First-principles data

SrN$_4$ (I4/mmm) by r²SCAN → density ρ 3.06 g/cm^3, atomization energy per atom 4.52 eV/atom, D(E$_F$) 0.617 per eV per atom
LaGa(BO$_3$)$_2$ (R-3), temperature: 300 by r²SCAN → κ$_L$ along the highest-κ direction at 300 K (r2SCAN, BTE) 4.56 W/(m K), directionally averaged lattice thermal conductivity κ$_l$ at 300 K for a monoisotopic composition (Peierls–Boltzmann equation, r2SCAN) 4.20 W/(m K), four-phonon scattering rate of heat-carrying phonons normalized to their total rate at 300 K (Boltzmann equation, r2SCAN functional) 10.4 %, thermal-conductivity-weighted median phonon mean free path at 300 K from r2SCAN BTE calculations 14.0 nm, lattice contribution to the thermal conductivity along a at 300 K (Boltzmann transport, r2SCAN functional) 4.56 W/(m K), b-axis lattice thermal conductivity at 300 K from the Boltzmann transport equation with r2SCAN 4.56 W/(m K)
K$_2$Ag (I4/mcm), no spin by r²SCAN → cell volume per atom 44.3 A^3/atom
La$_4$Ir$_6$O$_{19}$ (I23), wavelength: 633, thickness: 10 by r²SCAN → minimum plasma energy over polarizations 0.24 eV, principal plasma energy ratio ħω_p,mid/ħω_p,max 0.37, plasmonic quality factor −ε$_1$/ε$_2$ at 633 nm 0.00, average interband ε$_2$ from 800 to 2500 nm 7.8